First-principles data

Cu₂InAlO₄ (C2/m), biaxially strained by +1% in the (010) plane
functional: PBEsol
energy difference ΔE with respect to the unstrained lattice: 2.461 meV/atom
average in-plane stress (tensile positive): 3.513 GPa

In₂TlScCl₆ (Fm3̄m), pressure: 8 GPa
functional: PBE
computed E_gap: 1.6 eV

rock salt caesium fluoride (Fm3̄m)
functional: PBEsol
direction-averaged hole mass mh (harmonic mean): 1.812 mₑ

ordered MoS₀.₅Se₁.₅ (P3m1)
functional: PBEsol
remark: doubtful: it includes the strain energy of another functional's geometry
heat of formation: -0.8 eV/atom